DFT-HSE06 gives orthorhombic ordered PdGe0.5Si0.5 [Pmn21] a calculated band gap of 0.0 eV.
r2SCAN+rVV10 predicts that C32H36N2 [P-1] has a calculated band gap of 1.6 eV.
DFT-HSE06 gives rhombohedral ErI6In2K [R3] (remark: 4f levels left out) a calculated band gap of 3.4 eV.
DFT-HSE06 gives monoclinic Cs3FeO3 [P21/c] a calculated band gap of 3.5 eV.